When NaTlBi in C2/m is calculated with r2SCAN+rVV10, the shear modulus μ is 7 GPa and the Young's modulus is 19 GPa. When Al2S5Zn2 in P21, no. 4 is calculated with r²SCAN, the total magnetic moment per atom is 0.0 μB per atom. When the (10-14) surface of Sc2In2S in R-3m is calculated with r²SCAN, the r2SCAN-calculated energy of nondissociative adsorption of NH3 is -1.00 eV. We ran revTPSS on the N_i defect in half-Heusler BiDyPt (remark: 4f moments left out) and found that its partial atomic volume of a single added N atom is 12.0 Å³ and its M_tot(host cell + one N atom) − M_tot(host cell) is 0.00 μB. We ran r²SCAN on the (010) face of As3Ba2Pd5 in Ibam, no. 72 and found that its meta-GGA (r2SCAN) adsorption energy for *O is 0.64 eV, its r2SCAN Ead(CO) is -1.50 eV and its difference in adsorption energy (O minus CO) at the r2SCAN level is 2.141 eV. When Sc2SiS in R-3m is calculated with r²SCAN, the formation energy per atom is -1.4 eV/atom. When the (11-21) face of GeTi2 in P-62m, no. 189 is calculated with the study of adsorption in HSE06 (starting from r2SCAN's structures), the adsorption energy E_ads of OH calculated with the HSE06 hybrid functional is -2.90 eV, the HSE06 ΔE_ads(Cl) is -3.14 eV and the HSE06 adsorption energy difference E_ads(Cl) − E_ads(OH) is -0.238 eV. When AsCdK in P63/mmc, no. 194 is calculated with r²SCAN, the formation energy per atom is -0.5 eV/atom.